Simulation summary

orthorhombic Ca<sub>5</sub>Ga<sub>2</sub>Al [Fmmm], Zn replacing Ga (Zn<sub>Ga</sub>), site fraction 1/8 by DFT (PBEsol) => energy of substitution 0.6 eV
cubic cesium potassium antimonide [Fm-3m] by DSH => calculated max. energy gap near E<sub>F</sub> 1.825 eV, calculated highest occupied to lowest unoccupied eigenvalue gap 1.825 eV [expt.: band gap = 1.0 eV (cubic, AlCu2Mn type, p-type)]